Calculated properties

formula & symmetry & system & theory & remark & result \\
\hline
amorphous TiO2 with 4.1 OH per nm² & - & tetrakis(dimethylamido)hafnium adsorbed on a full inhibitor layer of acetic acid (bound by AcOH + OH* → C2H3O2* + H2O; 4.1 per nm²), 1.46 nm² cell & transition-state theory on optB88-vdW//r2SCAN+rVV10 & not checked against measurements; one patch of a glass that a learned potential made; with estimated vibrations & lg(k$_{des}$/s⁻¹), molecular desorption, T = 150 °C 8.8; lg(k$_{des}$/s⁻¹), molecular desorption, T = 250 °C 11.3; lg(k$_{des}$/s⁻¹), molecular desorption, T = 350 °C 13.1 \\
SiCl$_4$ on the pristine SrO-terminated (001) surface of tetragonal SrTiO$_3$ & - & non-dissociative adsorption, θ = 0.83 nm⁻² & r2SCAN+rVV10 in VASP & not checked against measurements; the real surface's reconstruction is left out; a bond of the surface opens & E$_{ad}$ (negative values indicate attraction to the surface) -3.26 eV \\
SiCl$_3$F* → SiCl$_2$F* + Cl* step on the Si-terminated PtSi(011) slab (axes b < a < c) & - & - & harmonic transition-state theory on RPBE//rev-vdW-DF2 & - & 300 °C reverse rate constant per site at unit coverages, log10(k/s⁻¹) -4.8; log10 of the reaction probability per gas-surface collision at 300 °C -12.0 \\
indium gallium oxide (amorphous, 1 In per 2 Ga) & - & O atom (bonded to 3 Ga; 3.86 Å from the defect) (the lower in coupling of 2 such) at interstitial H (charge -1; as H on metal; nearest metals Ga at 1.5 Å, In at 3.0 Å, In at 3.0 Å, Ga at 3.1 Å and Ga at 3.2 Å) & HSE06 on r2SCAN geometries & such values missed their lab check; a learned potential made the glass; usually not the lowest form at this charge & oxygen-17 quadrupolar coupling C_Q 3.76 MHz \\
AlHCl2(a) → AlCl2(a) + H(a) on the Ir(111) facet & - & - & harmonic transition-state theory on RPBE//rev-vdW-DF2 & - & 300 °C reverse rate constant per site at unit coverages, log10(k/s⁻¹) 12.5; log10 of the reaction probability per gas-surface collision at 300 °C 0.0 \\
Langmuir–Hinshelwood step AlI(a) + H(a) → Al(a) + HI(a) on the (321) face of Mo & - & - & harmonic transition-state theory on r2SCAN+rVV10//rev-vdW-DF2 & the same calculation in rev-vdW-DF2 missed its lab check on barriers; no saddle, and the path may rise further & log10 of the forward reaction rate per site in s⁻¹ at unit coverages and 200 °C -11.6; log10 of the forward reaction rate per site in s⁻¹ at unit coverages and 300 °C -7.2; log10 of the forward reaction rate per site in s⁻¹ at unit coverages and 400 °C -4.1 \\
zinc blende GeSi & - & Ge-site Br (BrGe) & HSE06 & - & d$_{NN}$(Br–Si) at q = +2 2.57 angstrom; Δr(Br) from the lattice site, q = +2 0.16 angstrom; d$_{NN}$(Br–Si) at q = +1 2.57 angstrom; Δr(Br) from the lattice site, q = +1 0.09 angstrom; d$_{NN}$(Br–Si) at q = 0 2.55 angstrom; Δr(Br) from the lattice site, q = 0 0.60 angstrom \\
α-AlF3(01-12) at its fivefold site & - & reaction Al(HCOO)2* + F* + HCOOH(g) → Al(HCOO)3* + HF(g) at a top Al atom (originally bonded to 5 F), 1.92 nm² cell & r2SCAN+rVV10 & not checked against measurements; a state may be metastable & ΔE$_{rxn}$ for the ligand-uptake step 1.40 eV \\
aniline adsorbed on fluorinated bixbyite In2O3(111), with 3.4 bridging F per nm² & - & non-dissociative adsorption, θ = 0.56 nm⁻² & r2SCAN+rVV10 & not checked against measurements & E$_{ad}$ (negative values indicate attraction to the surface) -2.04 eV \\
gas-phase protolysis MoO2Cl2 + (CH3)2NNH2 → MoO2(CH3N(CH3)NH)Cl + HCl & - & - & PBE0-D3(BJ)//ωB97X-D3(BJ) & the same calculation in ωB97M-V missed its lab check on activation energies & enthalpy of the singlet transition state relative to the separated reactants at 298 K 1.9 kJ mol⁻¹ \\
clean Cu(111) surface & - & C atom (in C4H13AlN; bonded to 3 H and C) of reacted AlH3(NEtMe2) (split into C4H13AlN (on Cu) and H (on Cu)), coverage 1.14 × 10¹⁴ cm⁻² & r2SCAN+rVV10 & other products may be lower & carbon–hydrogen bond length 1.09 angstrom; C-C bond distance 1.51 angstrom; height h above the top non-H atom of the adsorbate-free slab 3.4 angstrom \\
Zn at the Ru(0001)/TiN(111) coincidence interface with Ti-terminated TiN & - & A = 1.01 nm² per solute, coincidence lattice of 16:13 surface meshes, azimuthal rotation 13.9°, TiN strained by 0.3% and 0.3% & PBEsol & the same calculation in r2SCAN missed its lab check; an idealized interface, with no sites tried inside the TiN; the conductor would break within itself first & Rice-Wang change in work of separation per solute atom, solute on the Ru fracture surface (negative if embrittling) -0.70 eV \\
RhAl & No. 221 & random substitution of rhodium by chlorine, 6% of Rh sites, equivalent to 2.8 per 100 total lattice sites & PBEsol & many defects may have changed form on relaxing & typical Cl–Cl nearest-neighbor distance 4.88 angstrom; typical distance d(Cl–Rh) to the closest Rh atom 2.55 angstrom; typical distance d(Cl–Al) to the closest Al atom 2.39 angstrom; typical Rh–Rh nearest-neighbor distance 2.95 angstrom; typical distance d(Rh–Al) to the closest Al atom 2.53 angstrom; typical Al–Al nearest-neighbor distance 2.94 angstrom \\
the reaction cyclo[CH(CH2CH3)CH2CH2CH2CH2CH2]* → cyclo[C(CH2CH3)CH2CH2CH2CH2CH2]* + H* on Ru(0001) & - & - & harmonic transition-state theory on rev-vdW-DF2 & this method missed its lab check on barriers & log10 of the forward rate constant in s⁻¹ at 200 °C 4.5; log10 of the forward rate constant in s⁻¹ at 300 °C 6.0; log10 of the forward rate constant in s⁻¹ at 400 °C 7.1; 300 °C reverse rate constant per site at unit coverages, log10(k/s⁻¹) 6.2; log10 of the reaction probability per gas-surface collision at 300 °C -2.5 \\
surface reaction cyclo[CH$_2$CH$_2$CH$_2$CH$_2$CH$_2$CH$_2$](ads) → cyclo[CH$_2$CH$_2$CH$_2$CH$_2$CH$_2$CH](ads) + H(ads) on Co(0001) & - & - & harmonic transition-state theory on rev-vdW-DF2 & this method missed its lab check on barriers & log10 of the forward rate constant in s⁻¹ at 200 °C 4.7; log10 of the forward rate constant in s⁻¹ at 300 °C 6.1; log10 of the forward rate constant in s⁻¹ at 400 °C 7.0; 300 °C reverse rate constant per site at unit coverages, log10(k/s⁻¹) 8.2; log10 of the reaction probability per gas-surface collision at 300 °C -4.1 \\
the gas-phase dissociative ionization e⁻ + Zr(OtBu)2 → Zr(OtBu)⁺ + OtBu + 2 e⁻ & - & - & B2GP-PLYP-D3(BJ)//ωB97X-D3(BJ) & not checked against measurements & 0 K thermochemical threshold energy 10.86 eV \\